Crystal & Space group & Method & Incompressibility [GPa] \\
\hline
Zn3Mg2SSe4 & R3m, No. 160 & PBEsol & 59 \\
AlGa2In3As6 & C2, No. 5 & PBEsol & 62 \\
Bi2CuCs5 & R-3m, No. 166 & MACE-MPA-0 (machine-learned potential) & 13 \\
Ag5Rh4 & I4/mmm, No. 139 & PET-OMAD-S (machine-learned potential) & 158 \\